Calculated properties

## amorphous InGaZnO4 (cooled at 270 K/ps), Zn atom (bonded to 3 O; to 4 O without the defect; 1.74 Å from the defect) at an O vacancy (charge 0; the missing O was bonded to 2 In and 1 Zn; nearest metals Zn at 1.7 Å, In at 1.8 Å, In at 2.3 Å, Ga at 3.2 Å and Ga at 3.2 Å)
r²SCAN results
remark: not checked against measurements; a learned potential made the glass; with the core hole its sign may differ
initial-state contribution to the Zn 1s binding energy shift from the average over Zn atoms in the defect-free film: 0.14 eV
initial-state zinc 1s core-electron binding energy minus that of the same atom without the defect: 0.88 eV